| Compound | System | Theory | Remark | Result |
|---|---|---|---|---|
| TiN(111), with a full layer of O in the places of the next N, and H on one O in three | reaction O-H* + Zr(NMe2)4 → O-Zr(NMe2)3* + HNMe2 (Zr(NMe2)4 = tetrakis(dimethylamido)zirconium), 0.93 nm² cell | optB88-vdW//r²SCAN+rVV10 | r2SCAN+rVV10 missed its lab check on barriers; from a constrained structure, not a true saddle | ΔETS (vs. separated reactants) -1.82 eV |
| Cu2O(100) with 5.6 bridging OH per 100 Å² (model for the native oxide on copper) | reaction O-H* + Ru(tmm)(CO)3 → O-Ru(CO)3(tmm·H)* (Ru(tmm)(CO)3 = tricarbonyl(trimethylenemethane)ruthenium) at a full inhibitor layer of ethanol (bound by EtOH + OH* → C2H5O* + H2O; 5.6 per nm²), less one molecule per cell,, 1.43 nm² surface unit cell | optB88-vdW//r²SCAN+rVV10 | not checked against measurements | ΔETS (vs. separated reactants) 1.34 eV; activation energy from the adsorbed state 2.13 eV; inhibitor-induced shift in transition-state energy (inhibited minus uninhibited surface, each at its best site) 1.17 eV; reaction energy before product desorption, relative to the separated reactants 0.75 eV |
| bare Cu(111) | reaction [I]* + HfCl4 → Cl* + [I]HfCl3 at a full inhibitor layer of iodoethane (bound by EtI → C2H5* + I*; 2.7 per nm²), 1.48 nm² cell | optB88-vdW//r²SCAN+rVV10 | not checked against measurements; from a constrained structure, not a true saddle; the products lie above the transition state; the top may be a constrained point on the way into the layer | ΔETS (vs. separated reactants) -0.38 eV |
| amorphous SiO2 with 4.1 OH/nm² | reaction [C2F3O2]* + HfCl4 → Cl* + [C2F3O2]HfCl3 at a full inhibitor layer of CF3COOH (bound by CF3COOH + OH* → C2O2F3* + H2O; 3.4 per nm²), less one molecule per cell,, 1.45 nm² surface unit cell | ωB97M-V//r²SCAN+rVV10 | not checked against measurements; one patch of a glass that a learned potential made; the slab has a lower form | ΔETS (vs. separated reactants) 0.30 eV; activation energy from the adsorbed state 1.36 eV; reaction energy before product desorption, relative to the separated reactants -0.37 eV; ΔEr for non-interacting reactants going to non-interacting products 0.27 eV |